First-principles data

At the r2SCAN molecular dynamics level, one impact of a neutral 25 eV Ne atom on bare W(110) (incident along the normal, on a line that passes 0.87 Å from W at the top and 0.84 Å from W 2.1 Å below the top, slab at 0 K) (remark: one trajectory, not a mean) shows a total kinetic energy of the atoms remaining at the end of the 252 fs trajectory of 2.53 eV, a final ΔE_pot (t = 252 fs) of 2.69 eV and an energy transferred to the surrounding solid, modelled by damping, over the full 252 fs trajectory of 0.92 eV.
At the r2SCAN with half a core hole level, an O atom (neighbours In at 2.17 Å (which has 5 O), In at 2.18 Å (6 O), In at 2.25 Å (6 O), In at 2.31 Å (7 O)) in amorphous In2O3 (defect-free, quenched sample 6, 1 eV broadening, energy scale calibrated to ZnO's measured peak) (remark: such values missed their lab check; a learned potential made the glass) shows an oxygen K-edge XAS onset (0.25 Mb cross-section threshold) of 531.30 eV, a spectral centroid E_c of the oxygen K-edge absorption in the range 528 to 548 eV of 538.30 eV, an oxygen K-edge absorption peak energy (1st of 3 peaks) of 533.4 eV, a hν at the 2nd of 3 O K-edge absorption maxima of 539.4 eV and an energy of the 3rd of 3 peaks in the O K-edge XAS spectrum of 547.0 eV.
According to optB88-vdW//rev-vdW-DF2, adsorbed Al(CH3CH(CH2)CH3)Cl on Ni2Al3(10-11) with Al termination (remark: the same calculation in rev-vdW-DF2 missed its lab check) has a formation energy relative to Al(s), CH4(g), HCl(g) and H2(g) of -0.13 eV.
At the r2SCAN level, AlP:Se (F-43m, N_Se = 7.6×10²⁰ cm⁻³, 3.12% of P sites) (periodic charge-neutral doping, pristine r2SCAN lattice constants, SOC not included) (remark: not checked against measurements) shows a rigid-band E_F − E_CBM of the pure host at equal electron concentration of 0.352 eV and a rigid-band density of states at the Fermi level of the undoped host at the same electron concentration of 3.8e+21 per eV per cm³.
According to r2SCAN, a W atom (bonded to 2 O at 2.07 to 2.20 Å and 6 W at 2.52 to 3.19 Å; 2.1 Å from the defect's centre; in the electrode's outer plane that the polarization points away from) at an O vacancy (1.4 Å outside the electrode's outer plane that the polarization points away from) in a stack of orthorhombic Hf0.5Zr0.5O2 film between (001)-oriented tungsten electrodes, with 6.0 extra oxygen atoms per square nanometer (remark: one small model of the interface; the stack has a lower, rebuilt form; atoms move off their sites; the defect has rebonded away from its first site) has a Bader charge on W in the ground state of 0.56 e.
According to r2SCAN, 3C-SiC (F-43m) with Mg on 3.12% of the Si sites (1.5×10²¹ cm⁻³) (periodic array of neutral dopants, at the undoped r2SCAN lattice, site symmetry -43m) (remark: not checked against measurements) has a mean NN distance d_NN of Mg of 2.097 angstrom, a shift of Mg away from its nominal lattice site of 0.00 angstrom, a total magnetic moment per dopant of 2 Bohr magnetons and a mean NN distance d_NN of the replaced atom (undoped host) of 1.887 angstrom.
According to r2SCAN+rVV10, AbA BcB-stacked Janus bilayer WSSe (Se-W-S/S-W-Se) (ε_biaxial = -4%, registry given bottom first, anions in caps) (remark: not checked against measurements) has a Δn_e transferred from the lower to the upper layer of 1.56 ×10¹² cm⁻².
At the PBEsol ΔSCF on r2SCAN+rVV10 geometries level, an N atom (in C6H16NSi; bonded to 2 C and Si) of reacted SiH3(NiPr2) (split into C6H16NSi (on Cu) and H (on Cu)) on bare Cu(100) surface (0.99 nm⁻² coverage) (remark: not checked against measurements; other products may be lower) shows a vacuum-referenced N 1s BE shift (adsorbate-free substrate's work function added) from the gas-phase SiH3(NiPr2) value for N with bonds to 2 C and Si of -1.07 eV.
At the r2SCAN+rVV10 level, the reaction O-H* + AlMe2(OiPr) → O-AlMe(OiPr)* + CH4 (first ligand exchange) on hydroxylated monoclinic ZrO2(-111), with 2.3 terminal OH, 2.3 bridging OH and 2.3 H2O per nm² (1.33 nm² cell) shows a TS distance between the H and C atoms that become bonded of 1.50 angstrom, a TS distance between the Al and O atoms that become bonded of 1.90 angstrom, a TS bond length of the O–H bond that is cleaved of 1.14 angstrom, a TS bond length of the Al–C bond that is cleaved of 2.19 angstrom and a lower limit of the transition-state imaginary frequency of 774 cm-1.
According to RPBE//rev-vdW-DF2, the reaction Rh(CH2CHCHCH2)(Cp)* → Rh(CH2CHCHCH2)* + (Cp)* on Rh(111) precovered with 5.7 NH per nm² (1.57 nm² surface supercell) has a saddle-point energy with respect to the gaseous reactant of 1.62 eV and a difference in gas-referenced transition-state energy between the covered and clean surfaces (covered − clean) of 2.22 eV.
At the harmonic transition-state theory on r2SCAN+rVV10//rev-vdW-DF2 level, the splitting of surface-bound Si2H6 into adsorbed SiH3SiH2 and one hydrogen adatom on the silicon-terminated (10-12) face of TaSi2 precovered with 9.2 chlorine atoms per square nanometer (1.53 nm² surface supercell) (remark: the same calculation in rev-vdW-DF2 missed its lab check on clean surfaces' barriers; the surface itself rearranges; the layer rearranges into a lower form than its reference; it may split as it lands; the layer has a lower arrangement that the search missed; counts from the reactant's rearranged layer; the top may be too high, as its layer is in a higher form than the reactant's; may include a further rebuilding of the surface; the layer is metastable; no saddle was found on the path) shows a 200 °C forward rate constant, log10(k/s⁻¹) of -6.3, a 300 °C forward rate constant, log10(k/s⁻¹) of -3.4 and a 400 °C forward rate constant, log10(k/s⁻¹) of -1.3.
At the BEEF-vdW on rev-vdW-DF2 geometries level, an ordered monolayer of the phosphonic acid C6H7O3P (R-PO(OH)2 → RPO3* + H2, R = phenyl) on clean aluminum (111) surface (remark: not checked against measurements; a thicker slab binds a little more weakly; a small difference, which magnifies errors; at one density or more, the molecules pull a cation off the surface, and may etch it) shows a differential reaction energy per molecule from 4.15 to 4.84 molecules/nm² (negative = favorable) of -7.5 eV.